First-principles data

When cubic AgCd2 (Fm-3m) is calculated with r²SCAN, the minimum site-exchange energy of two unlike atoms is 0.44 eV.

When rhombohedral Fe3Si2 (R-3m) is calculated with r²SCAN, the minimum site-exchange energy of two unlike atoms is 1.96 eV.